Simulation summary

Q: What does PW6B95-D3(BJ)//ωB97X-D3(BJ) give for the product complex of the gas-phase abstraction HfF4 + H → HfF3 + HF (doublet) (remark: not checked against measurements; strong spin-orbit coupling is left out)?
A: The enthalpy at 298 K relative to the separated reactants is 64.2 kJ/mol.